SnC2SiO8 (Immm, No. 71) | MACE-MPA-0 (machine-learned potential) (remark: doubtful: it relaxed to a cell whose proportions differ from the given one's by over 8%) | formation enthalpy: -1.14 eV per atom
Sn2AsPCl2, sheet | r2SCAN+SOC | formation enthalpy: -0.45 eV per atom
Bi3InS3Se3 (R3m, No. 160) | PET-MAD-S 1.6+D3(BJ) (machine-learned potential) | formation enthalpy: -0.53 eV per atom
Na2ZnGeO4 (Pmm2, No. 25) | GGA-PBE | formation enthalpy: -1.42 eV per atom
TiSi3O8 (C222) | SevenNet-l3i5 (machine-learned potential) | formation enthalpy: -2.61 eV per atom
YAlO3 (Cm) | r2SCAN meta-GGA | formation enthalpy: -3.38 eV per atom; vs experimental value: YAlO3 (perovskite, Pnma): formation enthalpy -1813.4 kJ/mol, or -3.7589 eV/atom (298 K)
Na2OsSe4 (P-62m, No. 189) | AM05 (remark: doubtful: it includes the strain energy of another functional's geometry) | formation enthalpy: -0.31 eV per atom
NbSn3S6Se2 (Cm) | MACE-MPA-0 (machine-learned potential) | formation enthalpy: -0.50 eV per atom
Mg3Hg2ZnTe6 (P3m1, No. 156) | PET-OMAD-S (machine-learned potential) | formation enthalpy: -0.51 eV per atom
TaMoSe2S2, sheet | DFT-LDA (remark: doubtful: it includes the strain energy of another functional's geometry) | formation enthalpy: -0.91 eV per atom
Th2SbPTe2 (P-4m2, No. 115) | GGA-PBEsol | formation enthalpy: -1.09 eV per atom
W3Zr2N5 (R-3m, No. 166) | GGA-PBEsol (remark: doubtful: it includes the strain energy of another functional's geometry) | formation enthalpy: -1.02 eV per atom